Simulation summary

r2SCAN+rVV10 run on SnF₄ (001) surface, top Sn atom (originally bonded to 6 F) carrying 2 dmae (the surface has 2 F fewer; dmae = 2-dimethylaminoethoxide), 1.65 nm² cell finished: Bader charge on Sn = 2.73 e, total Bader charge on the ligands = -0.79 e, displacement of the Sn atom toward the vacuum = 0.37 angstrom, shortest bond distance from the Sn atom to the surface = 2.14 angstrom, remaining surface coordination of the Sn atom, ligands excluded = 4
r2SCAN+rVV10 run on BiSbTe₃ in #10, Sn substituting for Te, an ordered alloy, on the 2n site with 1 Sb + 2 Bi neighbours at a mean 3.04 Å (remark: this charge state isn't settled) finished: Bader charge on Sn for defect charge state q = +2 = 0.45 e, Bader charge on Sn for defect charge state q = 0 = 0.24 e, Bader charge on Sn for defect charge state q = -2 = 0.12 e